Computed values

FeSi-type ruthenium monosilicide [P2₁3, cubic] was studied in GGA-PBEsol, where its incompressibility equals 231 GPa. Within GGA-PBEsol, CsPbIClBr [Pmmm, orthorhombic] is found to have an incompressibility of 21 GPa. Within PET-MAD-S 1.6 (machine-learned potential), Nb₇Mo [Pm-3, cubic] is found to have an incompressibility of 138 GPa. Within PET-MAD-S 1.6 (machine-learned potential), Mg5S4Se [R3m] is found to have an incompressibility of 55 GPa. YSc2InN4 [I4/mmm] was studied in PET-OMAD-S (machine-learned potential), where its incompressibility equals 183 GPa. Within GFN1-xTB (tight binding), CGeSi₁₄ [P-42m, tetragonal] is found to have an incompressibility of 94 GPa. ordered Cd₀.₅Mg₀.₅CS₃ [R-3, rhombohedral] was studied in PET-OMat-S (machine-learned potential), where its incompressibility equals 46 GPa. Within SevenNet-l3i5 (machine-learned potential), Pt₃Cu₃SnSb [Pmm2, orthorhombic] is found to have an incompressibility of 129 GPa.